Computed values

o-hafnium dioxide (No. 29), V_O-Al_Hf complex, charge +2, spin 1/2, on the O site with 4 Hf at a mean 2.18 Å, about C1 symmetry, nucleus: O with 1 Al at 1.96 Å and 2 Hf at 2.05 to 2.17 Å, 2.38 Å from the atom with the most spin by HSE06 (remark: the electron may be partly the host's own) → principal ¹⁷O hyperfine value (smallest in size) -6.36 MHz, principal ¹⁷O hyperfine value (middle in size) -6.99 MHz, principal ¹⁷O hyperfine value (largest in size) -99.2 MHz, core-polarization part of the isotropic ¹⁷O hyperfine coupling 26.1 MHz
amorphous In-Zn oxide (In:Zn = 1:3), O atom (bonded to 2 In and 2 Zn; 3.21 Å from the defect) at an O vacancy holding one H (charge -1; as H on metal; the missing O was bonded to 1 In and 3 Zn; nearest metals Zn at 1.9 Å, Zn at 2.1 Å, Zn at 2.1 Å, In at 2.2 Å and Zn at 3.1 Å) by LAK on r²SCAN geometries (remark: such values missed their lab check; a learned potential made the glass; it may ionize in a larger cell; metals trap two of the electrons, and in HSE06 such forms are almost never as stable as charge +1) → quadrupole coupling C_Q of ¹⁷O 3.01 MHz
Si(110) covered with hydrogen except at the reacting site, those unreacted Si-H bonds that were held in place (9 per cell) around the step SiH3* → SiH* + H2(g) (at two bonded surface atoms (Si-SiH3 and Si-H)), cell covering 1.3 square nanometres by finite-field PBEsol (remark: not checked against measurements; the product may have lower forms; each bond is taken as a local mode) → summed infrared intensity of their stretches (after the step, field normal to the surface) 47 km/mol
NH2 adsorbed on Mo(321) precovered with 1.2 PhEt per nm², 1.67 nm² cell, PhEt: ethylbenzene by r²SCAN+rVV10//rev-vdW-DF2 (remark: the same calculation in rev-vdW-DF2 missed its lab check on clean surfaces; the clean surface's cell may differ in width) → change in adsorption energy from the clean surface (positive if weaker) 0.05 eV
first transition state in the aqueous cleavage of the Si-N bond of Si(NHSiH3)(OH)2-NHSiH3 (a cluster model of silicon nitride) by HO2⁻ (keeping its O-O bond), 3 further explicit waters, etchant at 1 mol/L, associative path; at this point: Si-O forms by ωB97M-V/SMD//B3LYP-D4 → Si-N Wiberg bond order (bond to the leaving group) 0.74, intrinsic atomic orbital charge on the central Si 1.79 e, intrinsic atomic orbital charge on the leaving N -1.18 e, Si-O Wiberg bond order (forming bond) 0.23
bare Rh(111) following chlorine adsorption, 1.3 × 10¹⁴ cm⁻² Cl added, reaction Cl(g) → Cl(surface), simulation cell with a 0.75 nm² cross-section parallel to the surface by rev-vdW-DF2//r²SCAN+rVV10 (remark: r2SCAN+rVV10 missed its lab check; its electronic state is in doubt; r2SCAN+rVV10's magnetism here may be an artefact) → mean reaction energy (from zero up to this coverage) -3.59 eV
ZnInGaO4 (R3m), interstitial As, ordered model, charge +3, no free-carrier scattering, averaged over directions by PBEsol (partly with r²SCAN force constants) + T-matrix and Boltzmann transport (remark: the same calculation in r2SCAN missed its lab check on dopants that give free carriers; the defect's scattering is probably a little low; the real, disordered material conducts heat much less well; rough, as an atom is too loosely held to be harmonic) → threshold defect concentration (lowering the lattice thermal conductivity at 300 K by 10%) 6.3e+18 cm⁻³, threshold defect concentration (lowering the lattice thermal conductivity at 300 K by 50%) 1.2e+20 cm⁻³
zincite (ZnO), technetium substitutional on zinc, charge +1, spin 2, about Cs symmetry, nucleus: O with 3 Zn at 1.95 to 2.03 Å and 1 Tc at 2.05 Å, 2.05 Å from the atom with the most spin, mean of 2 alike by HSE06 → isotropic ¹⁷O hyperfine coupling a -8.58 MHz, axial ¹⁷O hyperfine coupling b (A∥ = a + 2b) 1.18 MHz, quadrupole coupling eQVzz/h of ¹⁷O 0.92 MHz, field-gradient asymmetry η 0.09, net spin on the atom (in its Voronoi cell) 0.153 electrons, net s spin on the atom (in its PAW sphere) 0.004 electrons
free monolayer of h-BN, one impact of a neutral 15 eV Ar atom, incident along the normal, aimed at a point 0.1 Å from the highest B atom, on a line that passes 0.10 Å from B at the top and 1.38 Å from N at the top, slab at 0 K by PBEsol molecular dynamics (remark: not checked against measurements; one trajectory, not a mean) → kinetic energy of the reflected Ar 0.80 eV, share of its energy that the reflected Ar keeps 5.4 %
Ti(C₆H₆)₂ adsorbate on the Si termination of TiSi₂(111) (C54 structure) with an existing iodine adlayer of 5.5 atoms nm⁻², 1.82 nm² of surface per periodic cell by RPBE//rev-vdW-DF2 (remark: the same calculation in rev-vdW-DF2 missed its lab check on clean surfaces; it binds differently on the clean surface) → change in adsorption energy from the clean surface (positive if weaker) -0.03 eV
Sn monomer at an A step (square microfacet) on Ir(111) by transition-state theory on PBEsol with r²SCAN+rVV10's prefactor (remark: the same calculation in r2SCAN+rVV10 missed its lab check on barriers) → rate per path of hopping on the terrace (25 °C) 5e+09 s⁻¹, rate per path of hopping on the terrace (100 °C) 1.6e+10 s⁻¹, rate per path of hopping on the terrace (250 °C) 5.8e+10 s⁻¹
4H-carborundum (No. 186), F_C-C_Si complex, hexagonal Si site plus cubic (k) C site, M(q = 0) = 1 μ_B, M(q = -1) = 0 μ_B by r²SCAN (remark: such values missed their lab check) → emission width at 0 K (hole capture at charge -1) 0.55 eV
the gas-phase ligand exchange WO2Cl2 + Ga(CH3)3 → WO2(CH3)Cl + Ga(CH3)2Cl by ωB97X-D3(BJ) → W-C distance (new bond in the first product) 2.10 Å, W-C Mayer bond order (new bond in the first product) 1.06, Hirshfeld charge on the W in the first product 0.79 e, Ga-Cl distance (new bond in the second product) 2.17 Å, Ga-Cl Mayer bond order (new bond in the second product) 1.04, Hirshfeld charge on the Ga in the second product 0.53 e
wurtzite AlN (P63mc), Zr on Al's site next to a vacancy of N, charge +1, spin 1/2, about Cs symmetry by DD-PBE0 on HSE06 geometries → net spin on all the Al atoms 0.33 electrons, net spin on all the N atoms 0.21 electrons, net spin on all the Zr atoms 0.46 electrons
Pt at the Σ5 (310)[001] symmetric tilt grain boundary in fcc Cu, one solute atom per 0.81 nm² by r²SCAN (remark: this method missed its lab check) → segregation energy from a substitutional site in bulk Cu (negative if bound) (most stable site) -0.37 eV
amorphous Ga-Zn-O with Ga:Zn = 5:1, O atom (of those within 4 Å) whose 1s level changes most at interstitial H (charge -1) by LAK on r²SCAN geometries (remark: such values missed their lab check; a learned potential made the glass; some sites include a lasting rearrangement of the glass; most sites probably have a lower form) → size of the quadrupole coupling C_Q of ¹⁷O (mean over 32 sites) 4.58 MHz, size of the quadrupole coupling C_Q of ¹⁷O (lowest of 32 sites) 2.42 MHz, size of the quadrupole coupling C_Q of ¹⁷O (highest of 32 sites) 6.08 MHz, scatter (1σ) of the size of the quadrupole coupling C_Q of ¹⁷O (over 32 sites) 1.06 MHz, size of the quadrupole coupling C_Q of ¹⁷O (mean over the 8 sites where it's bonded to 2 Ga and 1 Zn) 4.92 MHz, size of the quadrupole coupling C_Q of ¹⁷O (mean over the 18 sites where it's bonded to 3 Ga) 4.84 MHz
substitutionally W-doped MgZnO₂ (Pmc21, 6.25% of Zn sites, 1.3×10²¹ cm⁻³), ordered alloy, periodic array of neutral dopants, at the undoped r2SCAN lattice, site symmetry 1, no spin-orbit coupling by HSE06 on r²SCAN geometries (remark: not checked against measurements; another form is close in energy, and other methods may prefer it) → shift of the valence band edge on doping (aligned at the host's cores) -0.066 eV, spectral weight kept by the valence band edge 83 %, share of the valence band edge on W 0.1 %, spin splitting of the valence band edge (minority minus majority) 0.004 eV
ruthenium monoaluminide (RuAl) (No. 221), unsupported 1.12-nm-thick nanosheet with (111) faces, made, 13 atomic layers thick, Al-terminated top and bottom, top side covered with 6.5 ordered O adatoms per nm² by r²SCAN (remark: this method missed its lab check on elements' work functions) → work function (mean of the top and bottom faces) 5.16 eV
bare Pd(111), C atom (in CH3In; bonded to 3 H and In) of reacted InMe3 (split into CH3In (on Pd) and 2 × CH3 (on Pd)), coverage 0.95 per nm² by r²SCAN ΔSCF on r²SCAN+rVV10 geometries (remark: its lab check passed, but had no case like this; other products may be lower; a charge-transfer final state, so the main line may lie higher) → core-level C 1s binding energy (from the Fermi level, calibrated to one measured line) 283.57 eV
amorphous In-Zn-O with In:Zn = 1:5, Zn atom (with a share of the trapped electrons; neighbours O at 2.01, 2.01 and 2.04 Å; nearest metal Zn at 2.60 Å; 1.99 Å from the defect) at an O vacancy (charge 0; the missing O was bonded to 1 In and 3 Zn; nearest metals Zn at 1.7 Å, Zn at 1.9 Å, Zn at 2.0 Å, In at 2.6 Å and Zn at 3.1 Å) by r²SCAN (remark: a learned potential made the glass; it may ionize in a larger cell) → gain of s electrons in the atom's sphere (relative to the same atom without the defect) 0.07
LiF (100), ligand transfer F* + B(CH3)3 → CH3* + BF(CH3)2, which hands CH3 to a top Li atom (originally bonded to 5 F), simulation cell with a 1.18 nm² cross-section parallel to the surface by r²SCAN+rVV10 (remark: not checked against measurements) → adsorption energy before reaction (negative if bound) -0.44 eV
Ru(0001) with 1 ML of H in fcc sites, F atom (bonded to Si; one of 2 alike) of intact adsorbed SiF2, adsorption density 0.99 nm⁻² by r²SCAN+rVV10 (remark: a bond of the surface opens) → bond length F-Si 1.59 Å, height above the adsorbate-free surface's top heavy atom 3.2 Å
V_Ge near the SiO₂/Si₀.₂₅Ge₀.₇₅(001) interface (Si₀.₂₅Ge₀.₇₅ strain-relaxed), in the Si₀.₂₅Ge₀.₇₅, 4.7 Å away from interface 2, site bonded to 3 germanium and 1 silicon atoms by TASK (remark: one site in one model; one charge is only metastable; includes a wider rearrangement of the stack; not converged with the cell's size; the same calculation in HSE06 missed its lab check) → transition level above valence band of Si0.25Ge0.75 (-3/-4) 1.26 eV
diffusion of S along the Rh(111)–α-quartz SiO₂(0001) coincidence boundary, SiO₂ being O-terminated, periodic interface cell with 13:4 surface cells, 13.9° between the lattices, SiO₂ strain -1.5% × -1.5% by r²SCAN (remark: this method missed its lab check; an idealized interface) → energy of the substitutional S above the most stable state of S there 0.01 eV, energy of the pair of substitutional S and a vacancy on Rh sites above the most stable state of S there 0.00 eV, energy of the S interstitial or interstitialcy above the most stable state of S there 0.69 eV
organosilicate glass (SiCOH) with CH2 as a quarter of its bridges (modelled as Si32C16O48H32), reaction Si-C + HBr → Si-Br + H-C of one molecule with one Si-C bond, at one 1.85 Å bond picked as typical, with the attacked Si bonded to 2 O and 2 C, and the leaving C to 2 H and 2 Si at angles of 110°, 110° and 111° to the bond by r²SCAN+rVV10 (remark: barely checked against measurements; the glass is a bond-switching model; probably about 0.2 eV too low, to judge by coupled cluster on molecules) → transition-state energy (relative to the free gas and the empty glass) 1.36 eV, activation barrier (from the molecule's lowest state beside the bond) 1.91 eV
initially bare α-Al2O3(1-102), after adsorbing 0.8 HF per nm², reaction HF(g) → HF(surface, split or whole), 1.22 nm² cell by rev-vdW-DF2//r²SCAN+rVV10 (remark: not checked against measurements) → mean reaction energy (from zero up to this coverage) -2.08 eV
amorphous In-Ga-Zn-O (In:Ga:Zn = 5:1:6), Ga atom (bonded to 4 O; 3.85 Å from the defect) at interstitial H (charge -1; as H on metal; nearest metals Zn at 1.6 Å, Zn at 1.7 Å, In at 3.1 Å, In at 3.4 Å and Zn at 3.4 Å) by HSE06 on r²SCAN geometries (remark: such values missed their lab check; a learned potential made the glass; usually not the lowest form at this charge; includes a lasting rearrangement of the glass; the sign means little, as η is near 1) → quadrupole coupling C_Q of ⁷¹Ga -14.5 MHz
hafnium disilicide (HfSi₂) (No. 63), suspended 0.58 nm diameter [001]-oriented nanowire, 6-atom Hf₂Si₄ repeat unit by r²SCAN (remark: not checked against measurements) → excess energy over the bulk crystal (0 K) 1.193 eV/atom, excess energy per nominal surface area (0 K) 1.72 J/m²
amorphous In-Ga-Zn-O (In:Ga:Zn = 2:1:2), O atom (bonded to 1 In, 1 Ga and 2 Zn; 3.61 Å from the defect) at an O vacancy (charge 0; the missing O was bonded to 2 In and 1 Ga; nearest metals In at 1.5 Å, In at 2.0 Å, Ga at 2.1 Å, Ga at 3.2 Å and Zn at 3.4 Å) by HSE06 on r²SCAN geometries (remark: such values missed their lab check; a learned potential made the glass; the sign means little, as η is near 1) → quadrupole coupling C_Q of ¹⁷O -2.14 MHz
vapor-phase conversion of ReF₆ and TiCl₄ into ReClF₅ and TiCl₃F by exchange of ligands by transition-state theory with Eckart tunneling on r²SCAN-D4//ωB97X-D3(BJ) (remark: not checked against measurements; strong spin-orbit coupling is left out) → log10 of the rate constant in cm³ molecule⁻¹ s⁻¹ (100 °C, high-pressure limit) -22.5, log10 of the rate constant in cm³ molecule⁻¹ s⁻¹ (200 °C, high-pressure limit) -20.9, log10 of the rate constant in cm³ molecule⁻¹ s⁻¹ (300 °C, high-pressure limit) -19.9, log10 of the rate constant in cm³ molecule⁻¹ s⁻¹ (400 °C, high-pressure limit) -19.2
gas-phase abstraction Co(EtCp)2 + H → Co(cyclo[C(CHCH3)CHCHCHCH])(EtCp) + H2 by PW6B95-D3(BJ)//ωB97X-D3(BJ) (remark: the same calculation in ωB97M-V missed its lab check on activation energies) → activation enthalpy at 298 K (from separated reactants, triplet path) 3.9 kJ/mol
α-cristobalite SiO2(101) with 4.9 single silanols per nm², reaction O-Zr(NMe2)3* + O → O-Zr(NMe2)2(NMeCH2)* + OH (hydrogen abstraction by a radical; following O-H* + Zr(NMe2)4 → O-Zr(NMe2)3* + HNMe2; the grafted Zr is bonded to one O and one OH of the surface), 1.63 nm² cell by RPBE//r²SCAN+rVV10 (remark: not checked against measurements; the starting surface has a lower form) → reaction energy (from the separated reactants to the separated products, at the best site found) -0.73 eV